At the r2SCAN meta-GGA level, monoclinic SnCdO2 [P21/m, monoclinic] (remark: doubtful: it includes the strain energy of another functional's geometry) shows a formation enthalpy of -1.27 eV/atom.
At the GGA-PBE level, MnRhSi [Pnma] shows a density of electronic states g(E) within roughly 0.4 eV on either side of the Fermi level of 0.512 states/eV per atom, a near-EF spin polarization of -27.15 % and a largest atomic spin magnetic moment of 3.691 μ_B.